{"compound": "reaction Ti(CH2)(CH3)Cp2* → Ti(CH3)Cp2* + CH2* on Si/Ti-terminated C54-TiSi2(131) (axes a < b < c)", "method": "RPBE//rev-vdW-DF2", "remark": "an adsorbate's ring lies on the surface, and has nearly left its metal; a lower path, on which other bonds change too, may exist", "activation barrier from the adsorbed reactant [eV]": 1.09}